Calculated properties

crystal  symmetry  system  functional  remark  result
VTaS4  P-1  -  HSE06  doubtful: the average over energy may be far from the value at the Fermi level itself, and can even change the other way  mean density of states in a window of roughly ±0.4 eV centred on E_F 0.364 states/eV per atom
Ag3TeF8  C222  -  r2SCAN-L  -  mean density of states in a window of roughly ±0.4 eV centred on E_F 0.471 states/eV per atom
Mg5Ag6Pb  Immm  -  HISS  -  mean density of states in a window of roughly ±0.4 eV centred on E_F 0.220 states/eV per atom
Ru6Cd5P  Immm  at 5 GPa  HSE06  -  mean density of states in a window of roughly ±0.4 eV centred on E_F 0.494 states/eV per atom; spin polarization ratio near the Fermi energy -28.20 %; maximum local spin moment 1.509 Bohr magnetons
FeCoSi  Pnma  5 GPa  PBEsol  -  mean density of states in a window of roughly ±0.4 eV centred on E_F 1.153 states/eV per atom; spin polarization ratio near the Fermi energy -14.44 %; maximum local spin moment 0.495 Bohr magnetons
Sn4Cd4SeSTe6  P-1  -  r²SCAN  -  mean density of states in a window of roughly ±0.4 eV centred on E_F 0.153 states/eV per atom
Ag5SbO4Se  P4/nmm  with the lattice vectors of Ag5PO4Se  PBEsol  -  mean density of states in a window of roughly ±0.4 eV centred on E_F 0.111 states/eV per atom
MnAg9Au2  P4/mmm  -  PBEsol+SOC  -  mean density of states in a window of roughly ±0.4 eV centred on E_F 0.362 states/eV per atom; maximum local spin moment 3.973 Bohr magnetons; largest absolute orbital contribution to an atom's magnetic moment 0.005 Bohr magnetons
TiMoWO9  P4mm  -  LDA  -  mean density of states in a window of roughly ±0.4 eV centred on E_F 0.520 states/eV per atom; maximum local spin moment 0.002 Bohr magnetons
Co4RhNiAl6  Imm2  uniaxial [001] strain of +1%  PBEsol  -  mean density of states in a window of roughly ±0.4 eV centred on E_F 0.514 states/eV per atom; spin polarization ratio near the Fermi energy 5.42 %; maximum local spin moment 0.173 Bohr magnetons; strain energy 0.913 meV atom⁻¹; axial stress under uniaxial loading (tensile positive) 2.491 GPa
Zr4TiVN6  Amm2  -  PBEsol  -  mean density of states in a window of roughly ±0.4 eV centred on E_F 0.390 states/eV per atom
TiMo3Se2Te6  P3m1  -  HSE06  -  mean density of states in a window of roughly ±0.4 eV centred on E_F 0.118 states/eV per atom
Ag3ZrSe4  Fmm2  -  optB88-vdW  -  mean density of states in a window of roughly ±0.4 eV centred on E_F 0.639 states/eV per atom
Cd5Ir6Al  Immm  -  r²SCAN  -  mean density of states in a window of roughly ±0.4 eV centred on E_F 0.733 states/eV per atom; G_Hill 65.07 GPa; VRH-averaged elastic modulus E 174.2 GPa; VRH Poisson's ratio 0.339; polycrystalline P-wave velocity 4.216 km/s; v_t (polycrystal) 2.082 km/s
FePtCuNi2  Pm  ordered Pm structure with 43% unlike-atom pairs  PBEsol  -  mean density of states in a window of roughly ±0.4 eV centred on E_F 1.130 states/eV per atom; spin polarization ratio near the Fermi energy -42.72 %; maximum local spin moment 2.699 Bohr magnetons; energy per atom referenced to the Pm-ordered phase with 47% unlike pairs -1.192 meV atom⁻¹
TaPt3Se8  C2/m  uniaxial [001] strain of +0.8%  rVV10  -  mean density of states in a window of roughly ±0.4 eV centred on E_F 0.350 states/eV per atom; strain energy 0.421 meV atom⁻¹; axial stress under uniaxial loading (tensile positive) 0.651 GPa